First-principles data

formula  case  functional  remark  result
interstitial H in the near-interface region of a pseudomorphic Al₀.₅Ga₀.₅N/GaN(0001) heterostructure  GaN side of interface 1 ((0001) Ga face, adjoining Al₀.₅Ga₀.₅N), distance 2.7 Å, bonded neighbors 1 N for charge +1 and 3 Ga for charge -1  DFT-HSE06  one site in one model; one charge is only metastable; this method missed its lab check; includes rebonding  vertical level above valence band of GaN (charge 0 to +1) 0.04 eV; relaxation energy after the vertical transition (charge 0 to +1) 3.67 eV; mass-weighted displacement ΔQ between the charge states (+1/0) 7.0 amu^½ Å
Ga vacancy near the pseudomorphic Al₀.₂₅Ga₀.₇₅N/GaN(0001) interface  interface 2: N-polar GaN(0001̄) in contact with Al₀.₂₅Ga₀.₇₅N, site 1.0 Å into Al₀.₂₅Ga₀.₇₅N with 4 N neighbours  DFT-HSE06  one site in one model; a metastable level; the defect moves or rebonds away from this site; not converged with the cell's size; this method missed its lab check; includes rebonding  vertical level above valence band of GaN (charge +3 to +2) 2.10 eV; relaxation energy after the vertical transition (charge +3 to +2) 1.09 eV; vertical level above valence band of GaN (charge +2 to +3) -0.11 eV; relaxation energy after the vertical transition (charge +2 to +3) 1.12 eV; mass-weighted displacement ΔQ between the charge states (+3/+2) 4.3 amu^½ Å
nitrogen vacancy near the SiO₂/GaN(11̄00) interface  1.7 Å from interface 1 on the GaN side, site with 4 Ga neighbors  DFT-HSE06  one site in one model; one charge is only metastable; this method missed its lab check; includes rebonding  vertical level above valence band of GaN (charge -3 to -2) 3.72 eV; relaxation energy after the vertical transition (charge -3 to -2) 0.78 eV; mass-weighted displacement ΔQ between the charge states (-2/-3) 4.0 amu^½ Å